Computed values

LDA run on InAl3P2SbAs (space group Cm) finished: electron effective mass = 0.21 mₑ
PBEsol run on ScTiB4 (space group P6/mmm), SL with (m, n) = (2, 2) finished: volume = 9.1 Å³/atom